## AgIn2SbO6 in R3
r2SCAN shifted to the HSE06 gap results
refractive index at long wavelengths: 2.04
electronic permittivity: 4.15
refractive index at 589 nm: 2.10
birefringence at long wavelengths: 0.035
birefringence at 589 nm: 0.005
onset of direct absorption at 1 per μm: 1.71 eV

## calcium neptunium technetium nitride Ca2NpTcN5 in Cmc2_1
r2SCAN shifted to the HSE06 gap results
refractive index at long wavelengths: 3.54
electronic permittivity: 12.5
refractive index at 589 nm: 2.88
birefringence at long wavelengths: 0.945
birefringence at 589 nm: 0.164
onset of direct absorption at 1 per μm: 1.09 eV

## BaAu(HF2)F4 in P-1
r2SCAN shifted to the HSE06 gap results
refractive index at long wavelengths: 1.58
electronic permittivity: 2.49
refractive index at 589 nm: 1.59
birefringence at long wavelengths: 0.181
birefringence at 589 nm: 0.195
Abbe number: 52

## potassium thallium gallium fluoride K2TlGaF6 in R-3
r2SCAN shifted to the HSE06 gap results
refractive index at long wavelengths: 1.55
electronic permittivity: 2.39
refractive index at 589 nm: 1.57
birefringence at long wavelengths: 0.002
birefringence at 589 nm: 0.001
Abbe number: 43

## Ca2AlTiSi2O9F in P1
r2SCAN shifted to the HSE06 gap results
refractive index at long wavelengths: 1.76
electronic permittivity: 3.11
refractive index at 589 nm: 1.79
birefringence at long wavelengths: 0.036
birefringence at 589 nm: 0.040
Abbe number: 45

## Cs2Au2ThSe4 in C2/m
r2SCAN+rVV10 shifted to the HSE06 gap results
refractive index at long wavelengths: 2.60
electronic permittivity: 6.74
refractive index at 589 nm: 2.94
birefringence at long wavelengths: 0.306
birefringence at 589 nm: 0.416
onset of direct absorption at 1 per μm: 1.79 eV

## Ag3VSe4 in Pmn21
r2SCAN+rVV10 shifted to the HSE06 gap results
refractive index at long wavelengths: 3.32
electronic permittivity: 11.0
refractive index at 589 nm: 3.57
birefringence at long wavelengths: 0.085
birefringence at 589 nm: 0.604
onset of direct absorption at 1 per μm: 1.39 eV

## Ba5Mn3O12F in P63/m
r2SCAN+U shifted to the HSE06 gap results
refractive index at long wavelengths: 1.92
electronic permittivity: 3.68
refractive index at 589 nm: 1.97
birefringence at long wavelengths: 0.008
birefringence at 589 nm: 0.007
Abbe number: 23

## lithium niobium vanadium sulfide Li2NbVS4 in P-6m2
r2SCAN shifted to the HSE06 gap results
refractive index at long wavelengths: 3.50
electronic permittivity: 12.2
refractive index at 589 nm: 4.30
birefringence at long wavelengths: 1.045
birefringence at 589 nm: 1.949
onset of direct absorption at 1 per μm: 0.88 eV

## RbPa2SbS8 in Cm
r2SCAN+rVV10 shifted to the HSE06 gap results
refractive index at long wavelengths: 2.90
electronic permittivity: 8.40
refractive index at 589 nm: 3.54
birefringence at long wavelengths: 0.888
birefringence at 589 nm: 1.503
onset of direct absorption at 1 per μm: 1.82 eV

## NiSO3·6H2O in R3
r2SCAN+U+rVV10 shifted to the HSE06 gap results
refractive index at long wavelengths: 1.54
electronic permittivity: 2.39
refractive index at 589 nm: 1.56
birefringence at long wavelengths: 0.041
birefringence at 589 nm: 0.043
Abbe number: 63
observed: refractive index 1.552 (hexagonal, single crystal, at 546 nm, in the basal plane, green Hg light)

## La2CuGaSe5 in Cmc21
r2SCAN+rVV10 shifted to the HSE06 gap results
refractive index at long wavelengths: 2.89
electronic permittivity: 8.34
refractive index at 589 nm: 3.25
birefringence at long wavelengths: 0.080
birefringence at 589 nm: 0.176
onset of direct absorption at 1 per μm: 1.71 eV